Computed values

RPBE ΔSCF on r2SCAN+rVV10 geometries predicts that a C atom (bonded to H, 2 C and Ru; one of 4 alike) of intact adsorbed (benzene)(1,3-cyclohexadiene)ruthenium on bare (110) face of RuAl (coverage 1.00 per nm²) (remark: not checked against measurements; partly dissociated, with a bond stretched by over 18%; at best metastable, as a reacted form is lower) has a core-level C 1s binding-energy shift (relative to C bonded to H, 2 C and Ru in gaseous Ru(C6H6)(chd), 1.41, 1.42 and 2.21 Å from its heavy neighbours, after adding the adsorbate-free surface's work function) of -1.37 eV.

LAK on r2SCAN geometries gives an O atom (bonded to 1 Ga and 2 Zn; to 1 Ga and 3 Zn without the defect; 2.76 Å from the defect) at interstitial H (charge -1; as a hydroxyl; nearest metals Ga at 2.4 Å, Zn at 2.5 Å, Zn at 2.5 Å, Zn at 2.6 Å and Zn at 3.0 Å) in amorphous Ga-Zn oxide (Ga:Zn = 1:2) (remark: such values missed their lab check; a learned potential made the glass; it may ionize in a larger cell; metals trap two of the electrons, and in HSE06 such forms are almost never as stable as charge +1) a quadrupole coupling C_Q of ¹⁷O of 3.68 MHz.

r2SCAN meta-GGA gives an O atom (bonded to 1 In and 2 Ga; 2.50 Å from the defect) at interstitial H (charge -1; as H on metal; nearest metals Ga at 1.5 Å, Ga at 2.7 Å, In at 2.8 Å, Ga at 3.0 Å and Ga at 3.0 Å) in amorphous InGaZnO_x (In/Ga/Zn molar ratio 1/2/1) (remark: such values missed their lab check; a learned potential made the glass; usually not the lowest form at this charge; includes a lasting rearrangement of the glass) a quadrupole coupling C_Q of ¹⁷O of 5.51 MHz and a field-gradient asymmetry η of 0.33.

r2SCAN meta-GGA gives an O atom (bonded to 3 In and 1 Ga; 3.97 Å from the defect) at an O vacancy holding one H (charge +1; as H on metal; the missing O was bonded to 2 In and 1 Zn; nearest metals Zn at 1.8 Å, In at 2.0 Å, In at 2.3 Å, In at 3.3 Å and Zn at 3.5 Å) in amorphous In-Ga-Zn oxide (In:Ga:Zn = 2:1:3) (remark: not checked against measurements; a learned potential made the glass; without the cell's charged background, about 0.2 eV higher per unit of positive charge; with the core hole its sign may differ) an initial-state O 1s binding-energy shift (relative to its element's mean in the defect-free film) of -0.18 eV and an initial-state O 1s binding-energy shift (relative to the same atom without the defect) of 0.04 eV.

PBEsol ΔSCF on r2SCAN+rVV10 geometries gives a surface Ni atom (bonded to H and 5 Si, and to Si of the adsorbate; 0.2 Å above the adsorbate-free surface's top heavy atom) beside reacted SiH3Cl (split into SiH3 (on Ni and Si) and Cl (on Si)) on clean NiSi(010) surface (indexed in Pnma with b as the shortest axis) (coverage 0.89 per nm²) (remark: its lab check passed, but had no case like this; the thin slab distorts; the surface is metastable, as it has a lower form; its calibration, in a metal, may not carry over; other products may be lower) a core-level Ni 2p3/2 binding energy (from the Fermi level, calibrated to one measured line) of 853.16 eV.

HSE06 on r2SCAN geometries predicts that an O atom (bonded to 1 In, 1 Ga and 1 Zn; 2.70 Å from the defect) at an O vacancy holding one H (charge -1; as H on metal; the missing O was bonded to 2 In and 2 Ga; nearest metals Ga at 2.0 Å, In at 2.1 Å, In at 2.2 Å, Ga at 2.2 Å and In at 3.5 Å) in amorphous InGaZnO_x (In/Ga/Zn molar ratio 3/2/1) (remark: such values missed their lab check; a learned potential made the glass; metals trap two of the electrons, and in HSE06 such forms are almost never as stable as charge +1) has a quadrupole coupling C_Q of ¹⁷O of 4.27 MHz.

HSE06 hybrid DFT gives a single oxygen vacancy near the interface between (100)-oriented orthorhombic Hf₀.₅Zr₀.₅O₂ and the amorphous SiO₂ beneath it (3.0 Å into the amorphous SiO2 from interface 1, at a site bonded to 2 Si) (remark: one site in one model; shallow levels aren't counted) a stable charge with the Fermi level at the VBM of orthorhombic Hf0.5Zr0.5O2 of 2 e and a stable charge with the Fermi level at the CBM of orthorhombic Hf0.5Zr0.5O2 of 0.00 e.

RPBE//rev-vdW-DF2 predicts that CH₃CH₂CH₃(ads) on HfSi(210) (Si-term., b < c < a) (remark: the same calculation in rev-vdW-DF2 missed its lab check) has an adsorption energy (negative if bound) of 0.10 eV and a formation energy (against CH4(g) and H2(g)) of 1.70 eV.

transition-state theory on RPBE//r2SCAN+rVV10 predicts that the etch step (*Si)3SiCl + HCl(g) → (*Si)2SiCl2 + *SiH (HCl breaking the Si-Si back bond) on Si(111) with one H on each top Si atom (1.15 nm² cell) (remark: r2SCAN+rVV10 missed its lab check on barriers; a higher saddle may lie on the way; a lower path may exist; other bonds change too) has a log10 of the rate of crossing the barrier in s⁻¹ (from the gas at 1 Torr, per free site, 25 °C) of -36.1, a log10 of the rate of crossing the barrier in s⁻¹ (from the gas at 1 Torr, per free site, 250 °C) of -19.3 and a log10 of the rate of crossing the barrier in s⁻¹ (from the gas at 1 Torr, per free site, 600 °C) of -10.2.

r2SCAN+rVV10//rev-vdW-DF2 predicts that COH(ads) → OH(ads) + C(ads) on Mo(321) (remark: the same calculation in rev-vdW-DF2 missed its lab check) has an activation barrier from the adsorbed reactant of 0.34 eV.

HSE06 (relaxed in HSE06) predicts that O_i in a-In-Ga-Zn-O (In:Ga:Zn = 5:1:6) (at a site where it rests at charge 0 as a peroxide ion, with O bonded to Zn at 2.15 Å, In at 2.26 Å, Zn at 2.45 Å, and O bonded to Zn at 2.01 Å, In at 2.23 Å, Ga at 2.32 Å) (remark: a learned potential made the glass; not checked against measurements, and a related check on crystals missed; one site in one model; includes a lasting rearrangement of the glass) has an effective correlation energy U of -1.16 eV.

PBEsol with a finer k-mesh on r2SCAN+rVV10 geometries gives a shorted capacitor of polar (Pca21) Hf0.5Zr0.5O2 (001) between W(110) electrodes (8 cation planes thick, ordered alloy, bcc W strained to fit the film, abrupt single-domain model, polarization counted from cubic fluorite, with Ta in place of all the outermost cations and 1/2 O added for each outermost cation at its top interface, polarized away from the top interface) (remark: the same calculation in HSE06 missed its lab check) an electron barrier (interface that the polarization points away from) of 1.69 eV, an electron barrier (interface that the polarization points toward) of 1.71 eV, a hole barrier (interface that the polarization points away from) of 2.40 eV and a hole barrier (interface that the polarization points toward) of 2.37 eV.